DFT results

At the r²SCAN level, the 9 O atoms (those within 4 Å of the defect) at an O vacancy (charge +2; the missing O was bonded to 4 In; nearest metals In at 2.4 Å, In at 2.4 Å, In at 2.6 Å, In at 2.7 Å and In at 3.6 Å) in amorphous In-Zn oxide (In:Zn = 5:1) (remark: not checked against measurements; a learned potential made the glass; without the cell's charged background, about 0.2 eV higher per unit of positive charge) shows an average initial-state O 1s BE shift vs. the same atoms in the defect-free cell of 0.22 eV.
At the r²SCAN level, the 12 O atoms (those within 4 Å of the defect) at an O vacancy (charge 0; the missing O was bonded to 2 Ga and 1 Zn; nearest metals Ga at 1.4 Å, Ga at 1.7 Å, Zn at 2.1 Å, Ga at 3.5 Å and Ga at 3.8 Å) in amorphous gallium-zinc oxide (2:1 Ga:Zn) (remark: not checked against measurements; a learned potential made the glass) shows an average initial-state O 1s BE shift vs. the same atoms in the defect-free cell of 0.00 eV.